Computed values

1. MgZnSn2O6 in R3, neutral tin vacancy (V(Sn)) (site 2 of 2), 40-atom cell, chemical potentials of the pure elements: PBE E_form 9.5 eV
2. Mn (manganese) in Fm-3m, neutral vacancy (V(Mn)), 27-atom cell, chemical potentials of the pure elements: SevenNet-l3i5 (machine-learned potential) E_form 1.1 eV
3. ordered Mg0.5Zn0.5Se in R3m, neutral selenium vacancy (V(Se)) (next to 3 Mg and 1 Zn), 28-atom cell, chemical potentials of the pure elements: PBEsol E_form 3.5 eV
4. K2WCl6 (potassium hexachlorotungstate(IV)) in Fm-3m, neutral potassium vacancy (V(K)), 36-atom cell, chemical potentials of the pure elements: PBEsol E_form 2.6 eV
5. Mo4S6TeSe in Cm, neutral sulfur antisite on the molybdenum site (S(Mo)) (site 4 of 4), 24-atom cell, chemical potentials of the pure elements: r²SCAN+rVV10 (remark: doubtful: it includes the strain energy of another functional's geometry) E_form 5.4 eV
6. Zn6S2Se3Te in P3m1, neutral S-on-Se antisite (site 1 of 3), 36-atom cell, from the pure elements: r2SCAN E_form -0.2 eV
7. ordered In0.5Ga0.5As in P3m1, neutral native arsenic interstitial (As(i)), 36-atom cell, chemical potentials of the pure elements: PBEsol E_form 2.1 eV
8. Si6Ge5Sn in P3m1, neutral silicon vacancy (V(Si)) (site 4 of 6), 36-atom cell, chemical potentials of the pure elements: PBE E_form 2.6 eV